Simulation summary

Formula & Symmetry & Functional & Remark & Highest Γ-point phonon frequency [1/cm] \\
\hline
UPtSb & P6₃/mmc & GGA-PBEsol & doubtful: this method may have relaxed the cell to another structure than the given one; without LO-TO splitting & 160 \\
PtCuAl₃ & Imm2 & PET-OMat-S (machine-learned potential) & without LO-TO splitting & 399 \\